DFT results

V_O in low-density a-InGaZnO$_4$ (5.24 g/cm³), 168-atom supercell, sample 5, E$_F$ at the CBM, referenced to ½O$_2$ | r2SCAN (remark: a learned potential made the glass; not checked against measurements; corrected for the glass's own relaxation) | formation energy at the most stable site (charge +2): 1.91 eV
missing oxygen atom in amorphous In-Ga oxide with an In-to-Ga atomic ratio of 1:2, 180-atom supercell, sample 2, E$_F$ at the CBM, referenced to ½O$_2$ | HSE06 (relaxed in HSE06) (remark: a learned potential made the glass; not checked against measurements; corrected for the glass's own relaxation) | formation energy at the most stable site (charge +2): 2.53 eV